Calculated properties

* Pd2RbCs3C4 (space group Cm): GGA-PBEsol E_f 0.1 eV atom⁻¹
* AlCu (space group P4/mmm): r²SCAN E_f -0.2 eV atom⁻¹; vs experiment: AlCu (η2, C2/m): formation enthalpy -39.9 kJ/mol
* NbAl (space group I41/amd): PET-MAD-S 1.6 (machine-learned potential) E_f -0.3 eV atom⁻¹
* TiWHfC3 (space group P3m1): r²SCAN E_f -0.7 eV atom⁻¹